First-principles data

Q: What does LAK on r2SCAN geometries give for the β polymorph of Ga₂O₃ (C2/m) with 6.3×10²⁰ germanium atoms per cm³ in place of 1.67% of its gallium atoms (neutral dopants periodically arranged on C_s sites with 4-fold oxygen coordination, undoped lattice constants from r2SCAN, SOC omitted) (remark: not checked against measurements; another form is close in energy, and other methods may prefer it)?
A: The rigid-band E_F − E_CBM of the pure host at equal electron concentration is 0.820 eV and the g(E_F) of the undoped host in the rigid-band model at equal electron concentration is 1.4e+21 per eV per cm³.

Task: estimate the r²SCAN result for AlNi (#221) (under (123)[1̄1̄1] shear, all other stress components relaxed).
Answer: change in volume when sheared to 21% strain 0.8 %, change in volume when sheared to 24.5% strain 1.0 %, change in volume when sheared to 28% strain 1.2 %, change in volume when sheared to 29.8% strain 1.3 %, change in volume when sheared to 31.5% strain 1.4 % and change in volume when sheared to 35% strain 1.5 %

Task: estimate the r2SCAN-D4//ωB97X-D3(BJ) result for the gas-phase dissociative electron attachment e⁻ + ScCl3(OMe2) → ScCl2(OMe2) + Cl⁻ (remark: not checked against measurements).
Answer: thermodynamic energy threshold E_thr at 0 K 1.72 eV

Task: estimate the RPBE//rev-vdW-DF2 result for H transfer to the surface, SiH₂OC(CH₃)(CHC(CH₃)(O))* → SiHOC(CH₃)(CHC(CH₃)(O))* + H*, on Ni(111).
Answer: forward activation barrier from the adsorbed reactant 0.02 eV

Q: What does scalar-relativistic Hartree-Fock give for an isolated pair of neutral Be and Os atoms (lowest electronic state found, head-on collision, by centre-of-mass energy) (remark: not checked against measurements; lacks spin-orbit coupling, which matters here)?
A: The minimum approach distance at an energy of 1 eV is 1.715 Å, the minimum approach distance at an energy of 3 eV is 1.552 Å, the minimum approach distance at an energy of 10 eV is 1.308 Å, the minimum approach distance at an energy of 30 eV is 1.052 Å and the minimum approach distance at an energy of 100 eV is 0.796 Å.

Task: estimate the optB88-vdW//rev-vdW-DF2 result for the reaction Mo(CH2CHCH2)Cp(CO)2* + O* → Mo(CH2CHCH2)Cp(CO)* + CO2* on Mo(110) (remark: the same calculation in rev-vdW-DF2 missed its lab check).
Answer: ΔE‡ from the separately adsorbed reactants 1.88 eV

Task: estimate the HSE06 result for an interfacial O vacancy in the SiO₂/Si(001) model 2 (2-coordinated site (all Si) in amorphous SiO₂, 2.5 Å away from interface 1) (remark: one site in one model; one charge is only metastable; this method missed its lab check; includes rebonding).
Answer: configuration coordinate displacement ΔQ for the +2/0 transition 16.0 amu^½ Å

Task: estimate the RPBE on r2SCAN geometries result for a Mo interstitial defect in AlTiN₂ (#141) (ordered alloy) (remark: not checked against measurements; it pushes an atom of Al off its site).
Answer: solution energy of Mo relative to bulk Mo 9.06 eV

Task: estimate the r²SCAN result for a Zn atom (bonded to 4 O; 3.12 Å from the defect) at an O vacancy (charge +2; the missing O was bonded to 1 In and 3 Zn; nearest metals In at 2.0 Å, Zn at 2.0 Å, Zn at 2.3 Å, Zn at 3.1 Å and Zn at 3.2 Å) in amorphous InGaZnO4 of low density (4.75 g/cm³) (remark: not checked against measurements; a learned potential made the glass; without the cell's charged background, about 0.2 eV higher per unit of positive charge; with the core hole its sign may differ).
Answer: Zn 1s XPS binding energy shift (initial-state approximation) referenced to the mean of all Zn sites in the defect-free film -0.19 eV and initial-state contribution to the Zn 1s binding energy shift, referenced to the same atom with no defect present -0.17 eV

Task: estimate the r2SCAN+rVV10 result for the reaction Si-N + NH3 → Si-NH2 + H-N of one molecule with one Si-N bond in amorphous SiN:H network in which H makes up 20% of the atoms (Si₄₄N₆₂H₂₆ cell) (product, from one representative scissile bond (1.75 Å) with the attacked Si centre bound to 4 N and the leaving-group N bound to 3 Si at 116° and 125° to the scissile bond) (remark: the glass is a bond-switching model; the attacked bond doesn't fully break).
Answer: distance between the attacked Si and the leaving N 1.95 Å, internuclear distance r between the attacked silicon and the nitrogen of the attacking molecule 1.86 Å, N(molecule)–H(transferred) distance 2.65 Å and N(leaving)–H(transferred) distance 1.03 Å

Task: estimate the PBE0-D3(BJ)//ωB97X-D3(BJ) result for the post-reaction complex for the gas-phase ligand metathesis PtCl₂(CO)₂ + AlH₃ → PtHCl(CO)₂ + AlH₂Cl (2S+1 = 1) (remark: not checked against measurements).
Answer: H_rel (298 K, separated reactants as zero) -174.6 kJ mol⁻¹

Q: What does r²SCAN give for the 180-degree domain wall lying in (110) in ferroelectric Pca21 Zr₀.₇₅Hf₀.₂₅O₂ (a twin that exchanges a and b, by the operation (b,-a,-c), cations ordered with one Hf in each 12-atom cell) (remark: not checked against measurements; the cell's two walls differ)?
A: The areal energy density of the domain wall is 497.6 mJ/m² and the domain-wall migration barrier for a one-step shift of the whole wall, with O staying in its cation tetrahedron is 62.8 mJ/m².

Q: What does DD-RSH-CAM give for Mg at the In position in InP (remark: this method missed its lab check)?
A: The most positive stable charge is 0.00 e and the lowest stable charge state q is -1 e.

Task: estimate the LAK on r2SCAN geometries result for an O atom (bonded to 3 In at 2.05 to 2.11 Å) in amorphous oxide of In and Zn in the atomic ratio 5:1 (non-defective cell, melt-quench realization 2) (remark: such values missed their lab check; a learned potential made the glass).
Answer: electric quadrupole coupling constant C_Q of the O-17 nucleus 4.98 MHz

Task: estimate the r2SCAN+rVV10 result for Gd-doped wurtzite GaN with Gd on 8.33% of cation sites ((0001) film, -3% epitaxial strain, one Ga₄₄Gd₄N₄₈ SQS supercell).
Answer: average Born effective charge of Ga perpendicular to the c axis 2.62 e, mean BEC of Ga along c 2.79 e, average Born effective charge of Gd perpendicular to the c axis 3.25 e, mean BEC of Gd along c 3.38 e, average Born effective charge of N perpendicular to the c axis -2.67 e and mean BEC of N along c -2.84 e

Task: estimate the optB88-vdW on rev-vdW-DF2 geometries result for an ordered monolayer of the amine C4H11N (R-NH2 → RNH2*, R = butyl) on Al₂O₃(0001) (α phase, clean surface) (areal density 3.41 nm⁻², 2-molecule supercell) (remark: not checked against measurements).
Answer: ΔE_rxn per molecule (vs uncoated surface + gas, negative if favourable) -2.23 eV

Q: What does B2GP-PLYP-D3(BJ)//ωB97X-D3(BJ) give for ion-pair production in the gas phase (e + Zn(NH₂)₂ → Zn(NH₂)⁺ + NH₂⁻ + e) (remark: not checked against measurements)?
A: The thermodynamic energy threshold E_thr at 0 K is 10.91 eV.

Task: estimate the CCSD(T)//PBE0-D3(BJ) result for the gas-phase reaction cyclo[CH2CH2CH2CH2CH2CH2CHCH] → cyclo[CH2CH2CH2CHCH2CH2CHCH] + H (remark: not checked against measurements).
Answer: heat of reaction, ΔH, at 298 K 384.5 kJ mol⁻¹

Task: estimate the HSE06 on r2SCAN geometries result for an In atom (neighbours O at 2.09, 2.13, 2.14, 2.18, 2.25 and 2.50 Å; nearest metal Ga at 3.04 Å; 3.87 Å from the defect) at an O vacancy (charge +1; the missing O was bonded to 1 In and 2 Ga; nearest metals Ga at 1.8 Å, Ga at 2.1 Å, In at 2.3 Å, In at 3.1 Å and In at 3.5 Å) in amorphous oxide of In and Ga in the atomic ratio 2:1 (remark: a learned potential made the glass; it may ionize in a larger cell; this form is never the stable one in HSE06).
Answer: site-projected s spin magnetisation (PAW sphere) 0.002 electrons, spin-up minus spin-down p occupancy of the atom's PAW sphere -0.001 electrons and n_d↑ − n_d↓ in the atom's PAW sphere 0.000 electrons

Q: What does r²SCAN give for the (325̄1) twin grain boundary in WC-structure TaN?
A: The distance from the center of the largest interstitial hole to the nearest nucleus is 2.10 Å.

Task: estimate the LDA result for La-doped wurtzite Al₀.₆₇Sc₀.₃₃N with La on 8.33% of cation sites ((0001) film, -1% epitaxial strain, one Al₂₈Sc₁₆La₄N₄₈ SQS supercell) (remark: the same calculation in HSE06 missed its lab check).
Answer: calculated energy band gap (counting any defect levels) 2.59 eV

Task: estimate the optB88-vdW//r2SCAN+rVV10 result for MoCl5 adsorbed on a full inhibitor layer of trichloro(propyl)silane (bound by Si(nPr)Cl3 → SiC3H7* + 3 Cl*; 1.3 per nm²) on bare W(110) (1.48 nm² cell) (remark: not checked against measurements; the inhibitors move aside, over an unknown barrier).
Answer: molecular ΔE_ads (negative for binding) -3.01 eV

Q: What does transition-state theory on r2SCAN+rVV10 give for the reaction SiMe2(nBu)(NMe2) → SiMe2(nBu)* + NMe2* (SiMe2(nBu)(NMe2) = butyl(dimethylamino)dimethylsilane) on clean (111) facet of Cu (lateral cell area 1.48 nm², under 10 Pa of gas) (remark: this method missed its lab check on sticking probabilities; with estimated vibrations)?
A: The log10 of the prefactor of the reaction from the adsorbed state in s⁻¹ at 250 °C is 12.0 and the log10 k_fwd (k_fwd in s⁻¹, adsorbed reactant) at 250 °C is -5.4.

Q: What does harmonic transition-state theory on optB88-vdW//rev-vdW-DF2 give for the reaction C2H4* → CH2CH* + H* on Si-terminated TiSi(210) (axes b < c < a) (remark: the same calculation in rev-vdW-DF2 missed its lab check on barriers)?
A: The log10 of the forward rate constant in s⁻¹ at 200 °C is 4.9, the log10 of the forward rate constant in s⁻¹ at 300 °C is 6.3, the log10 of the forward rate constant in s⁻¹ at 400 °C is 7.3, the log10 of the reverse rate coefficient in s⁻¹ per surface site at 300 °C, for unit coverages of the reacting species is 4.4 and the base-10 logarithm of the reactive sticking coefficient at 300 °C is -4.2.

Q: What does PBEsol on r2SCAN+rVV10 geometries give for a substrate-free Hf₀.₅Zr₀.₅O₂ film 5 cation layers thick, cut parallel to the (111) plane of the monoclinic P21/c crystal (Hf and Zr on alternating planes, each surface covered with 1 H₂O per 49 Å² cell) (remark: not checked against measurements; sensitive to the arrangement of H)?
A: The absolute electrostatic potential energy difference between the vacuum regions on either side of the slab is 0.03 eV.

Q: What does r2SCAN with HSE06 band edges give for Ta at the Al position in AlN?
A: The most positive stable charge is 2 e and the lowest stable charge state q is -1 e.

Q: What does LAK on r2SCAN geometries give for an O atom (bonded to 3 In and 1 Zn; to 2 In and 1 Zn without the defect; 3.70 Å from the defect) at an O vacancy holding one H (charge +1; as H on metal; the missing O was bonded to 3 In and 1 Zn; nearest metals Zn at 1.7 Å, In at 2.2 Å, In at 2.5 Å, In at 2.6 Å and In at 3.4 Å) in amorphous In-Ga-Zn oxide (In:Ga:Zn = 3:1:2) (remark: such values missed their lab check; a learned potential made the glass; includes a lasting rearrangement of the glass)?
A: The electric quadrupole coupling constant C_Q of the O-17 nucleus is 2.24 MHz.

Task: estimate the scalar-relativistic Hartree-Fock result for an isolated pair of neutral K and Fe atoms (lowest electronic state found, head-on collision, by centre-of-mass energy) (remark: not checked against measurements).
Answer: minimum approach distance at an energy of 3000 eV 0.3292 Å

Q: What does PBEsol on r2SCAN geometries give for interstitial K in amorphous InGaZnO₄ (total charge +1, sample mean over the set of cells) (remark: not checked against measurements; a learned potential made the glass; a lower path may be missing)?
A: The migration barrier over 10 Å from the lowest-energy site is 2.81 eV.

Q: What does rev-vdW-DF2 give for Ru(Me-amd)2(CO)2 adsorbed on Ru(0001) precovered with 10.1 H per nm² (1.59 nm² cell, Me-amd: N,N'-dimethylacetamidinate) (remark: the search may have missed a lower arrangement of the layer)?
A: The nearest-neighbour distance from adsorbate Ru to surface Ru is 2.72 Å, the shortest N-Ru distance (adsorbate N, surface Ru) is 2.18 Å, the shortest C-Ru distance (adsorbate C, surface Ru) is 2.06 Å, the shortest O-Ru distance (adsorbate O, surface Ru) is 2.16 Å, the longest intra-adsorbate Ru-N bond length is 2.26 Å and the longest intra-adsorbate C-N bond length is 1.48 Å.

Task: estimate the scalar-relativistic MP2 result for an isolated pair of neutral Be and Cu atoms (lowest electronic state found, relative to the separate atoms) (remark: not checked against measurements).
Answer: interaction energy ΔE_int at 0.35 Å 656.4 eV, interaction energy ΔE_int at 0.4 Å 469.9 eV, interaction energy ΔE_int at 0.45 Å 346.4 eV, interaction energy ΔE_int at 0.5 Å 258.8 eV, interaction energy ΔE_int at 0.6 Å 145.6 eV and interaction energy ΔE_int at 0.7 Å 82.97 eV

Task: estimate the ωB97M-V//PBE0-D3(BJ) result for the gas-phase reaction HfCp2(OEt)2 → HfCp2(OEt) + OEt (remark: not checked against measurements).
Answer: DH_298 (bond dissociation enthalpy) 419.3 kJ mol⁻¹, ΔG (298 K, 1 bar) 355 kJ mol⁻¹, ΔG (500 K, 1 bar) 310 kJ mol⁻¹ and ΔG (700 K, 1 bar) 266 kJ mol⁻¹